Within r2SCAN+rVV10, InCa₂NaCl₈ (P2/m) is found to have a mean Bader charge (Na) of 0.89 e, a mean Bader charge (Ca) of 1.61 e, a mean Bader charge (In) of 1.78 e and a mean Bader charge (Cl) of -0.73 e.

Within DFT (r2SCAN), VBaTlO₄ (Pnma) is found to have a mean Bader charge (Tl) of 0.76 e, a mean Bader charge (Ba) of 1.65 e, a mean Bader charge (V) of 2.21 e and a mean Bader charge (O) of -1.15 e.

Within DFT (r2SCAN), YAg2SnS4 (P2/m) is found to have a mean Bader charge (Ag) of 0.50 e, a mean Bader charge (Y) of 2.02 e, a mean Bader charge (Sn) of 1.31 e and a mean Bader charge (S) of -1.08 e.

ZrWSi (Pnma) was studied in DFT (r2SCAN), where its mean Bader charge (Zr) equals 1.45 e, its mean Bader charge (W) equals -0.25 e and its mean Bader charge (Si) equals -1.21 e.

C13H17ClN2O3S (P-1) was studied in r2SCAN+rVV10, where its mean Bader charge (C) equals 0.36 e, its mean Bader charge (H) equals 0.11 e, its mean Bader charge (O) equals -1.18 e, its mean Bader charge (N) equals -1.33 e, its mean Bader charge (S) equals -0.04 e and its mean Bader charge (Cl) equals -0.34 e.

Ni₉Ti₂Zr (R3m) was studied in DFT (r2SCAN), where its mean Bader charge (Zr) equals 1.56 e, its mean Bader charge (Ti) equals 1.48 e and its mean Bader charge (Ni) equals -0.50 e.

Within r2SCAN+rVV10, C₁₂H₁₄CuO₇P₂ (C2/c) is found to have a mean Bader charge (Cu) of 1.34 e, a mean Bader charge (H) of 0.24 e, a mean Bader charge (C) of -0.15 e, a mean Bader charge (P) of 3.69 e and a mean Bader charge (O) of -1.46 e.

Ga₈Pt₃Ba₃ (Immm) was studied in DFT (r2SCAN), where its mean Bader charge (Ba) equals 1.25 e, its mean Bader charge (Pt) equals -1.20 e and its mean Bader charge (Ga) equals -0.02 e.